Crystal; Space group; System; Method; Remark; Defect's donor level by HSE06, below the conduction-band bottom [eV]; Defect's deepest level by HSE06, from the nearer band edge [eV]
As₂Bi₄Se₃; P-3m1; Br_{Se} center; a hydrogen-like model (on r²SCAN+rVV10's band mass); a hydrogen-like estimate; 0.00; 0.00